Simulation summary

ZB InP, oxygen substituting for phosphorus, charge -1, no free-carrier scattering, 1e20 defects/cm³; HSE06 (partly with r2SCAN force constants) + T-matrix and Boltzmann transport (remark: the same calculation in r2SCAN missed its lab check on dopants that give free carriers; from a small supercell, whose images affect the defect strongly); average defect scattering rate of 0.5 THz phonons from mass contrast alone 0.00076 ns⁻¹; average defect scattering rate of 1 THz phonons from mass contrast alone 0.014 ns⁻¹; average defect scattering rate of 1.5 THz phonons from mass contrast alone 0.11 ns⁻¹; average defect scattering rate of 2 THz phonons from mass contrast alone 0.60 ns⁻¹; average defect scattering rate of 3 THz phonons from mass contrast alone 0.54 ns⁻¹
ZB GaAs, ruthenium substituting for gallium, charge +1, no free-carrier scattering, 1e20 defects/cm³; HSE06 (partly with r2SCAN force constants) + T-matrix and Boltzmann transport (remark: the same calculation in r2SCAN missed its lab check on dopants that give free carriers; from a small supercell, whose images affect the defect strongly); average defect scattering rate of 0.5 THz phonons from mass contrast alone 0.0022 ns⁻¹; average defect scattering rate of 1 THz phonons from mass contrast alone 0.046 ns⁻¹; average defect scattering rate of 1.5 THz phonons from mass contrast alone 0.42 ns⁻¹; average defect scattering rate of 2 THz phonons from mass contrast alone 4.4 ns⁻¹; average defect scattering rate of 3 THz phonons from mass contrast alone 5.6 ns⁻¹; average defect scattering rate of 4 THz phonons from mass contrast alone 0.99 ns⁻¹
4H-SiC (P6_3mc), antimony substituting for silicon, 4H polytype, hexagonal (h) Si site, charge +1, no free-carrier scattering, 1e20 defects/cm³; HSE06 (partly with r2SCAN force constants) + T-matrix and Boltzmann transport (remark: the same calculation in r2SCAN missed its lab check on dopants that give free carriers; from a small supercell, whose images affect the defect strongly); average defect scattering rate of 2 THz phonons from mass contrast alone 1.0 ns⁻¹; average defect scattering rate of 3 THz phonons from mass contrast alone 8.2 ns⁻¹; average defect scattering rate of 4 THz phonons from mass contrast alone 60 ns⁻¹; average defect scattering rate of 6 THz phonons from mass contrast alone 320 ns⁻¹; average defect scattering rate of 8 THz phonons from mass contrast alone 78 ns⁻¹; average defect scattering rate of 12 THz phonons from mass contrast alone 66 ns⁻¹
periclase (MgO), lithium substituting for magnesium, charge -1, no free-carrier scattering, 1e20 defects/cm³; r2SCAN + T-matrix and Boltzmann transport (remark: this method missed its lab check on dopants that give free carriers); average defect scattering rate of 2 THz phonons from mass contrast alone 0.043 ns⁻¹; average defect scattering rate of 3 THz phonons from mass contrast alone 0.21 ns⁻¹; average defect scattering rate of 4 THz phonons from mass contrast alone 0.66 ns⁻¹; average defect scattering rate of 6 THz phonons from mass contrast alone 3.1 ns⁻¹; average defect scattering rate of 8 THz phonons from mass contrast alone 11 ns⁻¹; average defect scattering rate of 12 THz phonons from mass contrast alone 18 ns⁻¹
beta-Si3N4, beryllium substituting for silicon, charge -2, no free-carrier scattering, 1e20 defects/cm³; PBEsol (partly with r2SCAN force constants) + T-matrix and Boltzmann transport (remark: the same calculation in r2SCAN missed its lab check on dopants that give free carriers; the change in the bonds probably reaches beyond the atoms calculated; this method makes the pure crystal's conductivity far too high); average defect scattering rate of 2 THz phonons from mass contrast alone 0.068 ns⁻¹; average defect scattering rate of 3 THz phonons from mass contrast alone 0.40 ns⁻¹; average defect scattering rate of 4 THz phonons from mass contrast alone 0.92 ns⁻¹; average defect scattering rate of 6 THz phonons from mass contrast alone 5.4 ns⁻¹; average defect scattering rate of 8 THz phonons from mass contrast alone 18 ns⁻¹; average defect scattering rate of 12 THz phonons from mass contrast alone 29 ns⁻¹
diamond (C), substitutional aluminum dopant, charge -1, no free-carrier scattering, 1e20 defects/cm³; HSE06 (partly with r2SCAN force constants) + T-matrix and Boltzmann transport (remark: the same calculation in r2SCAN missed its lab check on dopants that give free carriers); average defect scattering rate of 4 THz phonons from mass contrast alone 0.067 ns⁻¹; average defect scattering rate of 6 THz phonons from mass contrast alone 0.39 ns⁻¹; average defect scattering rate of 8 THz phonons from mass contrast alone 1.5 ns⁻¹; average defect scattering rate of 12 THz phonons from mass contrast alone 16 ns⁻¹; average defect scattering rate of 16 THz phonons from mass contrast alone 92 ns⁻¹; average defect scattering rate of 24 THz phonons from mass contrast alone 55 ns⁻¹
beta-Ga2O3 (C2/m), In on Ga's site, octahedral Ga site, neutral, 1e20 defects/cm³; HSE06 (partly with r2SCAN force constants) + T-matrix and Boltzmann transport (remark: the same calculation in r2SCAN missed its lab check); average defect scattering rate of 1.5 THz phonons from mass contrast alone 0.21 ns⁻¹; average defect scattering rate of 2 THz phonons from mass contrast alone 0.93 ns⁻¹; average defect scattering rate of 3 THz phonons from mass contrast alone 9.2 ns⁻¹; average defect scattering rate of 4 THz phonons from mass contrast alone 26 ns⁻¹; average defect scattering rate of 6 THz phonons from mass contrast alone 14 ns⁻¹
cubic BAs (F-43m), tungsten substituting for boron, charge -1, W relaxed off the site, like an interstitial beside a vacancy, no free-carrier scattering, 1e20 defects/cm³; PBEsol (partly with r2SCAN force constants) + T-matrix and Boltzmann transport (remark: the same calculation in r2SCAN missed its lab check on dopants that give free carriers; rough, as its electronic state depends on the k-points; sensitive to a small gap between the defect's levels); average defect scattering rate of 1.5 THz phonons from mass contrast alone 2.1 ns⁻¹; average defect scattering rate of 2 THz phonons from mass contrast alone 11 ns⁻¹; average defect scattering rate of 3 THz phonons from mass contrast alone 260 ns⁻¹; average defect scattering rate of 4 THz phonons from mass contrast alone 71 ns⁻¹; average defect scattering rate of 6 THz phonons from mass contrast alone 40 ns⁻¹; average defect scattering rate of 8 THz phonons from mass contrast alone 58 ns⁻¹
alpha-GaN, lanthanum substituting for gallium, neutral, 1e20 defects/cm³; r2SCAN + T-matrix and Boltzmann transport (remark: this method missed its lab check); average defect scattering rate of 1 THz phonons from mass contrast alone 0.048 ns⁻¹; average defect scattering rate of 1.5 THz phonons from mass contrast alone 0.28 ns⁻¹; average defect scattering rate of 2 THz phonons from mass contrast alone 1.1 ns⁻¹; average defect scattering rate of 3 THz phonons from mass contrast alone 13 ns⁻¹; average defect scattering rate of 4 THz phonons from mass contrast alone 73 ns⁻¹; average defect scattering rate of 6 THz phonons from mass contrast alone 26 ns⁻¹
wurtzite ZnO (P6_3mc), selenium substituting for oxygen, neutral, 1e20 defects/cm³; PBEsol (partly with r2SCAN force constants) + T-matrix and Boltzmann transport (remark: the same calculation in r2SCAN missed its lab check; the longest shear waves are probably too slow); average defect scattering rate of 0.5 THz phonons from mass contrast alone 0.012 ns⁻¹; average defect scattering rate of 1 THz phonons from mass contrast alone 0.19 ns⁻¹
zinc-blende InAs (F-43m), Si on As's site, charge -1, no free-carrier scattering, 1e20 defects/cm³; PBEsol (partly with r2SCAN force constants) + T-matrix and Boltzmann transport (remark: the same calculation in r2SCAN missed its lab check on dopants that give free carriers; the host's gap nearly or wholly closes in this functional); average defect scattering rate of 0.5 THz phonons from mass contrast alone 0.012 ns⁻¹; average defect scattering rate of 1 THz phonons from mass contrast alone 0.30 ns⁻¹; average defect scattering rate of 1.5 THz phonons from mass contrast alone 4.6 ns⁻¹; average defect scattering rate of 2 THz phonons from mass contrast alone 4.9 ns⁻¹
alpha-Al2O3, beryllium substituting for aluminum, charge +3, Be relaxed off the site, no free-carrier scattering, 1e20 defects/cm³; PBEsol (partly with r2SCAN force constants) + T-matrix and Boltzmann transport (remark: the same calculation in r2SCAN missed its lab check on dopants that give free carriers); average defect scattering rate of 2 THz phonons from mass contrast alone 0.034 ns⁻¹; average defect scattering rate of 3 THz phonons from mass contrast alone 0.17 ns⁻¹; average defect scattering rate of 4 THz phonons from mass contrast alone 0.56 ns⁻¹; average defect scattering rate of 6 THz phonons from mass contrast alone 3.3 ns⁻¹; average defect scattering rate of 8 THz phonons from mass contrast alone 15 ns⁻¹; average defect scattering rate of 12 THz phonons from mass contrast alone 23 ns⁻¹
rhombohedral ZnInGaO4 (zinc indium gallium oxide) (R3m), antimony substituting for gallium, ordered model, charge +2, no free-carrier scattering, 1e20 defects/cm³; PBEsol (partly with r2SCAN force constants) + T-matrix and Boltzmann transport (remark: the same calculation in r2SCAN missed its lab check on dopants that give free carriers; the real, disordered material conducts heat much less well); average defect scattering rate of 0.5 THz phonons from mass contrast alone 0.0035 ns⁻¹; average defect scattering rate of 1 THz phonons from mass contrast alone 0.058 ns⁻¹; average defect scattering rate of 1.5 THz phonons from mass contrast alone 0.34 ns⁻¹; average defect scattering rate of 2 THz phonons from mass contrast alone 1.2 ns⁻¹; average defect scattering rate of 3 THz phonons from mass contrast alone 3.3 ns⁻¹; average defect scattering rate of 4 THz phonons from mass contrast alone 28 ns⁻¹
zinc-blende Ge0.5Si0.5, yttrium substituting for silicon, ordered model, charge +1, Y relaxed off the site, no free-carrier scattering, 1e20 defects/cm³; r2SCAN + T-matrix and Boltzmann transport (remark: this method missed its lab check on dopants that give free carriers; rough, as its electronic state depends on the k-points; the real, disordered material conducts heat much less well; sensitive to a small gap between the defect's levels); average defect scattering rate of 0.5 THz phonons from mass contrast alone 0.0070 ns⁻¹; average defect scattering rate of 1 THz phonons from mass contrast alone 0.13 ns⁻¹; average defect scattering rate of 1.5 THz phonons from mass contrast alone 0.89 ns⁻¹; average defect scattering rate of 2 THz phonons from mass contrast alone 5.3 ns⁻¹; average defect scattering rate of 3 THz phonons from mass contrast alone 36 ns⁻¹; average defect scattering rate of 4 THz phonons from mass contrast alone 16 ns⁻¹
diamond cubic Si (Fd-3m), substitutional nitrogen dopant, charge +1, no free-carrier scattering, 1e20 defects/cm³; r2SCAN + T-matrix and Boltzmann transport (remark: this method missed its lab check on dopants that give free carriers); average defect scattering rate of 1 THz phonons from mass contrast alone 0.0065 ns⁻¹; average defect scattering rate of 1.5 THz phonons from mass contrast alone 0.034 ns⁻¹; average defect scattering rate of 2 THz phonons from mass contrast alone 0.11 ns⁻¹; average defect scattering rate of 3 THz phonons from mass contrast alone 0.75 ns⁻¹; average defect scattering rate of 4 THz phonons from mass contrast alone 4.6 ns⁻¹; average defect scattering rate of 6 THz phonons from mass contrast alone 17 ns⁻¹
wurtzite BeO, silicon substituting for beryllium, neutral, 1e20 defects/cm³; r2SCAN + T-matrix and Boltzmann transport (remark: this method missed its lab check); average defect scattering rate of 3 THz phonons from mass contrast alone 0.25 ns⁻¹; average defect scattering rate of 4 THz phonons from mass contrast alone 0.93 ns⁻¹; average defect scattering rate of 6 THz phonons from mass contrast alone 7.9 ns⁻¹; average defect scattering rate of 8 THz phonons from mass contrast alone 57 ns⁻¹; average defect scattering rate of 12 THz phonons from mass contrast alone 52 ns⁻¹; average defect scattering rate of 16 THz phonons from mass contrast alone 76 ns⁻¹
AlSb (F-43m), N on Sb's site, neutral, 1e20 defects/cm³; HSE06 (partly with r2SCAN force constants) + T-matrix and Boltzmann transport (remark: the same calculation in r2SCAN missed its lab check); average defect scattering rate of 0.5 THz phonons from mass contrast alone 0.046 ns⁻¹; average defect scattering rate of 1 THz phonons from mass contrast alone 0.73 ns⁻¹; average defect scattering rate of 1.5 THz phonons from mass contrast alone 4.1 ns⁻¹; average defect scattering rate of 2 THz phonons from mass contrast alone 16 ns⁻¹; average defect scattering rate of 3 THz phonons from mass contrast alone 72 ns⁻¹
2H-AlN, phosphorus substituting for aluminum, charge -2, P relaxed off the site, no free-carrier scattering, 1e20 defects/cm³; r2SCAN + T-matrix and Boltzmann transport (remark: this method missed its lab check on dopants that give free carriers); average defect scattering rate of 2 THz phonons from mass contrast alone 0.0025 ns⁻¹; average defect scattering rate of 3 THz phonons from mass contrast alone 0.014 ns⁻¹; average defect scattering rate of 4 THz phonons from mass contrast alone 0.047 ns⁻¹; average defect scattering rate of 6 THz phonons from mass contrast alone 0.37 ns⁻¹; average defect scattering rate of 8 THz phonons from mass contrast alone 2.5 ns⁻¹; average defect scattering rate of 12 THz phonons from mass contrast alone 2.9 ns⁻¹
zinc-blende ZnSe (F-43m), Be on Zn's site, neutral, 1e20 defects/cm³; PBEsol (partly with r2SCAN force constants) + T-matrix and Boltzmann transport (remark: the same calculation in r2SCAN missed its lab check; a lower structure may have been missed; this charge state may not be the stable one); average defect scattering rate of 0.5 THz phonons from mass contrast alone 0.014 ns⁻¹; average defect scattering rate of 1 THz phonons from mass contrast alone 0.28 ns⁻¹; average defect scattering rate of 1.5 THz phonons from mass contrast alone 2.2 ns⁻¹; average defect scattering rate of 2 THz phonons from mass contrast alone 13 ns⁻¹; average defect scattering rate of 3 THz phonons from mass contrast alone 51 ns⁻¹
zinc-blende BP (F-43m), As on B's site, charge +2, no free-carrier scattering, 1e20 defects/cm³; HSE06 (partly with r2SCAN force constants) + T-matrix and Boltzmann transport (remark: the same calculation in r2SCAN missed its lab check on dopants that give free carriers; from a small supercell, whose images affect the defect strongly); average defect scattering rate of 1.5 THz phonons from mass contrast alone 0.16 ns⁻¹; average defect scattering rate of 2 THz phonons from mass contrast alone 0.57 ns⁻¹; average defect scattering rate of 3 THz phonons from mass contrast alone 4.2 ns⁻¹; average defect scattering rate of 4 THz phonons from mass contrast alone 26 ns⁻¹; average defect scattering rate of 6 THz phonons from mass contrast alone 250 ns⁻¹; average defect scattering rate of 8 THz phonons from mass contrast alone 84 ns⁻¹
zinc-blende GaSb (F-43m), Te on Sb's site, charge +1, no free-carrier scattering, 1e20 defects/cm³; PBEsol (partly with r2SCAN force constants) + T-matrix and Boltzmann transport (remark: the same calculation in r2SCAN missed its lab check on dopants that give free carriers; the host's gap nearly or wholly closes in this functional); average defect scattering rate of 0.5 THz phonons from mass contrast alone 0.00016 ns⁻¹; average defect scattering rate of 1 THz phonons from mass contrast alone 0.0045 ns⁻¹; average defect scattering rate of 1.5 THz phonons from mass contrast alone 0.084 ns⁻¹; average defect scattering rate of 2 THz phonons from mass contrast alone 0.082 ns⁻¹; average defect scattering rate of 3 THz phonons from mass contrast alone 0.035 ns⁻¹
bixbyite In2O3 (Ia-3), platinum substituting for indium, S6-symmetric In site, charge +1, no free-carrier scattering, 1e20 defects/cm³; r2SCAN + T-matrix and Boltzmann transport (remark: this method missed its lab check on dopants that give free carriers); average defect scattering rate of 0.5 THz phonons from mass contrast alone 0.0079 ns⁻¹; average defect scattering rate of 1 THz phonons from mass contrast alone 0.14 ns⁻¹; average defect scattering rate of 1.5 THz phonons from mass contrast alone 0.95 ns⁻¹; average defect scattering rate of 2 THz phonons from mass contrast alone 5.3 ns⁻¹; average defect scattering rate of 3 THz phonons from mass contrast alone 34 ns⁻¹; average defect scattering rate of 4 THz phonons from mass contrast alone 27 ns⁻¹
cubic BN (F-43m), iron substituting for boron, charge +1, no free-carrier scattering, 1e20 defects/cm³; HSE06 (partly with r2SCAN force constants) + T-matrix and Boltzmann transport (remark: the same calculation in r2SCAN missed its lab check on dopants that give free carriers; from a small supercell, whose images affect the defect strongly); average defect scattering rate of 3 THz phonons from mass contrast alone 0.33 ns⁻¹; average defect scattering rate of 4 THz phonons from mass contrast alone 1.2 ns⁻¹; average defect scattering rate of 6 THz phonons from mass contrast alone 11 ns⁻¹; average defect scattering rate of 8 THz phonons from mass contrast alone 100 ns⁻¹; average defect scattering rate of 12 THz phonons from mass contrast alone 170 ns⁻¹; average defect scattering rate of 16 THz phonons from mass contrast alone 71 ns⁻¹
zinc-blende AlP (F-43m), S on P's site, charge +1, no free-carrier scattering, 1e20 defects/cm³; r2SCAN + T-matrix and Boltzmann transport (remark: this method missed its lab check on dopants that give free carriers); average defect scattering rate of 1 THz phonons from mass contrast alone 5.4e-05 ns⁻¹; average defect scattering rate of 1.5 THz phonons from mass contrast alone 0.00030 ns⁻¹; average defect scattering rate of 2 THz phonons from mass contrast alone 0.0011 ns⁻¹; average defect scattering rate of 3 THz phonons from mass contrast alone 0.0088 ns⁻¹; average defect scattering rate of 4 THz phonons from mass contrast alone 0.045 ns⁻¹; average defect scattering rate of 6 THz phonons from mass contrast alone 0.057 ns⁻¹
diamond-cubic Ge (Fd-3m), C on Ge's site, neutral, 1e20 defects/cm³; HSE06 (partly with r2SCAN force constants) + T-matrix and Boltzmann transport (remark: the same calculation in r2SCAN missed its lab check); average defect scattering rate of 0.5 THz phonons from mass contrast alone 0.0071 ns⁻¹; average defect scattering rate of 1 THz phonons from mass contrast alone 0.12 ns⁻¹; average defect scattering rate of 1.5 THz phonons from mass contrast alone 0.64 ns⁻¹; average defect scattering rate of 2 THz phonons from mass contrast alone 3.7 ns⁻¹; average defect scattering rate of 3 THz phonons from mass contrast alone 26 ns⁻¹; average defect scattering rate of 4 THz phonons from mass contrast alone 47 ns⁻¹